Calculated properties

Q: What does DFT (r2SCAN) give for CsNi2P2 in I4/mmm?
A: The formation energy is -0.6 eV/atom.

Task: estimate the DFT (PBEsol) result for Ca₅Sm₂Rh in C2/m, No. 12.
Answer: formation energy -0.2 eV/atom

Task: estimate the DFT (r2SCAN) result for Zr2O3 in P-4m2.
Answer: formation energy -3.4 eV/atom

Task: estimate the DFT (r2SCAN) result for Zr₂NTe₂ in P-3m1, No. 164.
Answer: formation energy -1.2 eV/atom

Q: What does DFT (r2SCAN) give for TmFe₆Al₆ in Immm, No. 71?
A: The formation energy is -0.3 eV/atom.

Q: What does DFT (r2SCAN) give for Mn₃NiSb₄ in P6₃/mmc, No. 194?
A: The formation energy is -0.2 eV/atom.

Task: estimate the DFT (r2SCAN) result for Na₃Ca₃Mg₃Sb₂PTe₃ in P31m, No. 157.
Answer: formation energy -1.1 eV/atom

Task: estimate the vdW-DF-cx result for GeSeS in Pnna.
Answer: formation energy -0.3 eV/atom

Q: What does DFT (PBEsol) give for TiV₄C₄ in C2/m, No. 12?
A: The formation energy is -0.7 eV/atom.

Q: What does DFT (r2SCAN) give for ZrW₂N₄ in Pbcn, No. 60 (NM calculation)?
A: The formation energy is -1.1 eV/atom.

Task: estimate the DFT (r2SCAN) result for Ir3Si2 in P-3m1.
Answer: formation energy -0.7 eV/atom

Q: What does DFT (r2SCAN) give for BaNiTe₂ in Cmcm, No. 63?
A: The formation energy is -1.0 eV/atom.

Q: What does DFT (r2SCAN) give for Ba₅Bi₆O₁₈ in P321, No. 150?
A: The formation energy is -1.8 eV/atom.

Task: estimate the DFT (r2SCAN) result for NaPd₃Hg₅ in Aem2, No. 39.
Answer: formation energy -0.2 eV/atom

Task: estimate the DFT (r2SCAN) result for MgNi2-type TaZn₂.
Answer: formation energy -0.2 eV/atom

Q: What does HSE06+D3 give for Sn(PF₆)₂ in Pa-3, No. 205?
A: The formation energy is -2.6 eV/atom.

Task: estimate the DFT (r2SCAN) result for La4Se4I in I4/m.
Answer: formation energy -2.1 eV/atom

Task: estimate the r2SCAN+U result for AlWO₄ in Pmn2₁, No. 31.
Answer: formation energy -2.5 eV/atom

Q: What does DFT (r2SCAN) give for thiospinel nickel cobalt sulfide?
A: The formation energy is -0.5 eV/atom.

Task: estimate the DFT (r2SCAN) result for ordered Rb₀.₅Na₀.₅Au₂ in F-43m, No. 216.
Answer: formation energy -0.3 eV/atom

Task: estimate the r2SCAN+U result for SrV₄O₉ in P4/n, No. 85.
Answer: formation energy -2.7 eV/atom

Task: estimate the DFT (r2SCAN) result for Ag₄Hf₃S₈ in P2₁3, No. 198.
Answer: formation energy -1.1 eV/atom

Task: estimate the DFT (r2SCAN) result for Zn2Pt3O8 in C2/m.
Answer: formation energy -0.9 eV/atom

Task: estimate the DFT (PBEsol) result for Y4BS3 in Cmmm.
Answer: formation energy -1.7 eV/atom

Q: What does r2SCAN+rVV10 give for Hg₃Te₂I₂ in C2, No. 5?
A: The formation energy is -0.2 eV/atom.

Q: What does DFT (r2SCAN) give for CaNd₃Te₄ in Pm-3m, No. 221?
A: The formation energy is -1.7 eV/atom.

Task: estimate the r2SCAN+rVV10 result for yttrium pyrogermanate in C2/m, No. 12.
Answer: formation energy -2.9 eV/atom

Task: estimate the r2SCAN+D4 result for Y3C2Cl2 in R-3m.
Answer: formation energy -1.3 eV/atom

Task: estimate the DFT (r2SCAN) result for ScHf7Os8 in I4/mmm.
Answer: formation energy -0.8 eV/atom

Q: What does DFT (r2SCAN) give for In4AsSe3 in Pm-3m?
A: The formation energy is -0.5 eV/atom.

Task: estimate the DFT (r2SCAN) result for OsIr₃Al₄ in Im-3m, No. 229.
Answer: formation energy -1.0 eV/atom

Q: What does r2SCAN+rVV10 give for LiPo₄Te₃ in Pm-3m, No. 221?
A: The formation energy is -0.2 eV/atom.